{"formula": "FeIrNiTa", "sg": "Pmmm", "xc": "HSE03", "density of electronic states g(E) within roughly 0.2 eV on either side of the Fermi level [states/eV per atom]": 0.326, "spin polarization near E_F [%]": -35.30, "largest local magnetic moment (spin contribution) [μ_B]": 2.777}
{"formula": "CuIn₅", "sg": "P4/mmm", "case": "-4.5% biaxial strain in the (100) plane", "xc": "AM05", "density of electronic states g(E) within roughly 0.2 eV on either side of the Fermi level [states/eV per atom]": 0.413}